Q: What does PBE0-D3(BJ)//ωB97X-D3(BJ) give for the reaction IrOF(g) + e⁻ → IrF⁺(g) + O⁻(g) + e⁻ (remark: not checked against measurements; includes a large, rough spin-orbit shift)?
A: The thermochemical threshold energy at 0 K is 13.60 eV.

Task: estimate the DFT-HSE06 result for B on C's site in Si2CN4 (Aea2) (remark: a further charge may be stable; not checked against measurements).
Answer: highest stable charge 0.00 e and lowest stable charge -1 e

Q: What does r²SCAN+rVV10 give for Sb-doped polar orthorhombic Hf$_{0.5}$Zr$_{0.5}$O$_2$ (Pca2₁) with Sb on 6.25% of cation sites and charge-compensating vacancies on 1.56% of O sites (cell and ions relaxed to zero stress, single Hf$_{15}$Zr$_{15}$Sb$_2$O$_{63}$ SQS cell, single-domain state, 1 along the long axis, 3 along P measured from the fluorite phase) (remark: not checked against measurements)?
A: The piezoelectric constant e33 is -1.31 C/m², the piezoelectric constant e31 is -1.57 C/m², the piezoelectric constant e32 is -1.48 C/m², the piezoelectric constant e15 is -0.28 C/m² and the piezoelectric constant e24 is 0.65 C/m².

Q: What does r²SCAN ΔSCF on r²SCAN+rVV10 geometries give for a Si atom (in ClSi; bonded to Cl, and to 2 Ru of the surface) of reacted Si2Cl6 (split into Cl3Si2 (on Ru) and 3 × Cl (on Al and Ru)) on clean RuAl(110) surface (at a coverage of 1.00/nm²) (remark: not checked against measurements; other products may be lower)?
A: The core-level Si 2p3/2 binding-energy shift (relative to Si bonded to 3 Cl and Si in gaseous Si2Cl6, after adding the adsorbate-free surface's work function) is -4.29 eV, the initial-state part of the Si 2p3/2 shift (relative to Si bonded to 3 Cl and Si in gaseous Si2Cl6, after adding the adsorbate-free surface's work function) is -1.35 eV and the final-state (screening) part of the Si 2p3/2 shift (relative to Si bonded to 3 Cl and Si in gaseous Si2Cl6, after adding the adsorbate-free surface's work function) is -2.94 eV.

Task: estimate the PW6B95-D3(BJ)//ωB97X-D3(BJ) result for the gas-phase reaction MoO2Br2 + Si(OH)(NH2)3 → MoO2(OSi(NH2)3)Br + HBr (second reactant: a molecular model of a silanol on nitride; surface modeled: silicon nitride) (remark: not checked against measurements; the new group bends back onto the metal, which a surface may not allow).
Answer: reaction enthalpy at 298 K -8.4 kJ/mol

Q: What does scalar-relativistic r²SCAN give for a two-atom system of uncharged V and Kr in free space (lowest-energy state found, ratio of the interatomic potential to the unscreened nuclear repulsion) (remark: not checked against measurements; r2SCAN's free V atom has a configuration that isn't the lowest in CCSD(T))?
A: The screening function (2.6 Å apart) is 2.65e-05, the screening function (2.8 Å apart) is 6.94e-06 and the screening function (3 Å apart) is -1.55e-06.

Q: What does DFT-r2SCAN give for Ti_Sc at the (111) APB in Al$_3$Sc (Pm-3m) (rigid-body shift (1/2)[1-10])?
A: The Bader charge of Ti (on the site nearest the fault plane) is 0.89 e, the distance from Ti to its nearest atom (on the site nearest the fault plane) is 2.733 Å, the Bader charge of Ti (far from the fault) is 0.94 e, the distance from Ti to its nearest atom (far from the fault) is 2.847 Å and the relaxation volume (far from the fault) is -6.7 Å³.

Q: What does ωB97M-V//ωB97X-D3(BJ) give for the gas-phase ion-pair formation e⁻ + RhCp(OH2) → Rh(OH2)⁺ + Cp⁻ + e⁻ (remark: not checked against measurements; a structure keeps a stray imaginary mode)?
A: The thermochemical threshold energy at 0 K is 7.70 eV.